Calculated properties

Q: What does DFT (PBEsol) give for ordered Sn0.2Si0.3Ge0.5 (space group Imm2) (-1.5% [010] uniaxial strain)?
A: The strain-induced change in total energy is 2.109 meV atom⁻¹ and the longitudinal stress in uniaxial tension (+) or compression (−) is -1.837 GPa.

Task: estimate the DFT (PBE) result for TiK2F6 (space group P-3m1) (applied [11-20]–[1-100] shear of +1.5%).
Answer: strain-induced change in total energy 0.174 meV atom⁻¹ and shear stress 0.243 GPa

Q: What does DFT (PBE) give for PbYPS (space group P4/mmm) ((001) biaxial strain, ε = -1.2%)?
A: The strain-induced change in total energy is 4.595 meV atom⁻¹ and the mean in-plane normal stress in the tension-positive convention is -2.460 GPa.

Task: estimate the GFN1-xTB (tight binding) result for ordered In0.5Ga0.5N (space group P-4m2) (+3% [110] uniaxial strain).
Answer: strain-induced change in total energy 3.214 meV atom⁻¹ and longitudinal stress in uniaxial tension (+) or compression (−) 2.361 GPa

Task: estimate the MEAM (force field) result for 14H-SiC (space group P3m1) ((0001) biaxial strain, ε = -2.4%).
Answer: strain-induced change in total energy 20.96 meV atom⁻¹ and mean in-plane normal stress in the tension-positive convention -13.66 GPa

Task: estimate the PET-MAD-S 1.6 (machine-learned potential) result for TiWO4 (space group I-4m2) ((001) biaxial strain, ε = +1%).
Answer: strain-induced change in total energy 4.094 meV atom⁻¹ and mean in-plane normal stress in the tension-positive convention 5.755 GPa

Q: What does revPBE give for CaCl2 (space group Fm-3m) (applied [110]–[001] shear of +2.25%)?
A: The strain-induced change in total energy is 0.172 meV atom⁻¹ and the shear stress is 0.087 GPa.

Task: estimate the PET-OMAD-S (machine-learned potential) result for ordered Hg0.25Zn0.75S0.5Te0.5 (space group P3m1) ((0001) biaxial strain, ε = -0.5%).
Answer: strain-induced change in total energy 0.359 meV atom⁻¹ and mean in-plane normal stress in the tension-positive convention -0.462 GPa

Task: estimate the DFT (PBEsol) result for GaBN2 (space group P3m1) (-0.8% biaxial strain in the (0001) plane).
Answer: strain-induced change in total energy 1.981 meV atom⁻¹ and mean in-plane normal stress in the tension-positive convention -4.408 GPa

Q: What does PET-MAD-S 1.6 (machine-learned potential) give for tetragonal rutile SnO2 ((110) biaxial strain, ε = +1.2%)?
A: The strain-induced change in total energy is 5.409 meV atom⁻¹ and the mean in-plane normal stress in the tension-positive convention is 5.919 GPa.

Task: estimate the PET-MAD-S 1.6 (machine-learned potential) result for CaPbSb4O12 (space group P-31m) ([1-100] axis strained by +2%, remaining dimensions unchanged).
Answer: strain-induced change in total energy 4.153 meV atom⁻¹ and longitudinal stress in uniaxial tension (+) or compression (−) 4.680 GPa

Q: What does DFT (PBE) give for ordered Hf0.375Zr0.375Ti0.25O2 (space group C2) ((010) biaxial strain, ε = -0.5%)?
A: The strain-induced change in total energy is 0.706 meV atom⁻¹ and the mean in-plane normal stress in the tension-positive convention is -1.755 GPa.

Task: estimate the PBE+D3(BJ) result for Sb2SSeI2 (space group P2_1/m) (-1.6% [001] uniaxial strain).
Answer: strain-induced change in total energy 0.634 meV atom⁻¹ and longitudinal stress in uniaxial tension (+) or compression (−) -0.417 GPa

Task: estimate the DFT (PBEsol) result for cubic Ag2O (-0.75% [110] uniaxial strain).
Answer: strain-induced change in total energy -0.056 meV atom⁻¹ and longitudinal stress in uniaxial tension (+) or compression (−) 0.085 GPa

Task: estimate the LDA (VWN) result for Ti2CN (space group P4/mmm) ((001) biaxial strain, ε = +3%) (remark: doubtful: it includes the strain energy of another functional's geometry).
Answer: strain-induced change in total energy 52.12 meV atom⁻¹

Task: estimate the SevenNet-0 (machine-learned potential) result for CaFe2O4 (space group Cmcm) (+2% uniaxial strain along [001], other dimensions held).
Answer: strain-induced change in total energy 3.311 meV atom⁻¹ and longitudinal stress in uniaxial tension (+) or compression (−) 4.716 GPa